First-principles data

[GW (G0W0@r2SCAN)] Na2Sm2Ti3O10 in I4/mmm (remark: 4f levels left out): calculated band-gap energy = 4.15 eV
[HSE06] Ag7CuCr8Zr8S32 in Fmm2: calculated band-gap energy = 1.34 eV
[HSE06] Tl2PbZrSe4 in C2/c: calculated band-gap energy = 1.15 eV
[DD-RSH-CAM with spin-orbit coupling] La2H4Se in R-3m: calculated band-gap energy = 3.07 eV
[HSE06+D3] In8As7P in F-43m: calculated band-gap energy = 0.70 eV
[HSE06] CdCN2 in R-3m: calculated band-gap energy = 3.65 eV
[HSEsol] Ag16In8Al8TeSe31 in P1: calculated band-gap energy = 1.49 eV
[r2SCAN+rVV10] NbIn15As16 in I-43m: calculated band-gap energy = 0.00 eV
[HSE06] CaBi2Ta2O9 in Cmc21: calculated band-gap energy = 4.28 eV
[G0W0 with spin-orbit coupling] Zr3WN6 in Ibca: calculated band-gap energy = 1.41 eV
[HSE06] Mg4(CN2)N2 in Pnma: calculated band-gap energy = 3.23 eV
[HSE06] CaCdSi2P4 in I-4: calculated band-gap energy = 1.41 eV
[G0W0 with spin-orbit coupling] BiInTe in Pnma: calculated band-gap energy = 0.51 eV
[r2SCANh] Hf7Sn(CN2)16 in C2: calculated band-gap energy = 3.57 eV
[HSE06] RbLiTe in P4/nmm: calculated band-gap energy = 3.08 eV
[HSE06] MgZnS2 in Pmn2_1: calculated band-gap energy = 3.89 eV